First-principles data

formula; symmetry; case; theory; remark; result
pyrochlore Lu2Hf2O7; Fd-3m; -; r2SCAN; -; average volume per atom 12.6 Å³/atom
rhombohedral PbBrI; R3̄m, #166; -2% biaxial strain in the (0001) plane; rVV10; -; "strain-induced change in total energy 2.647 meV atom⁻¹; half-trace of the in-plane stress tensor (compression negative) -0.556 GPa"
Sc2ZnSnO6; R3; -; r2SCAN; -; "lowest zone-centre optic mode frequency (negative when imaginary) 113.2 cm⁻¹; average ε_∞ 4.292; mean long-wavelength refractive index 2.072; n_e − n_o -0.053"
trigonal ordered ZnS₀.₅Se₀.₅; P3m1, #156; -0.5% biaxial strain in the (0001) plane; DD-RSH-CAM; -; calculated minimum direct band gap 3.140 eV
cubic TiAuZn₂; F4̄3m, #216; on the lattice of TiPdZn2; HSE06; -; calculated band-gap energy 0.00 eV
monoclinic HfNbTi₂C₄; P2/m, #10; -; r2SCAN; -; "lattice constant a 5.430 Å; unit cell dimension b 3.151 Å; unit cell dimension c 5.458 Å; crystal density 7.831 g/cc; ⟨d_NN⟩ 2.205 Å; conventional unit-cell parameter β 109.5 °"
Cd2HgZn3O6; P3m1; on the lattice of Mg2HgZn3O6; CAM-B3LYP; -; calculated band-gap energy 3.26 eV
In2BP3; I-4m2; -3% uniaxial strain along [001]; r2SCAN; without LO-TO splitting; highest-frequency Γ mode without LO–TO splitting 614 cm⁻¹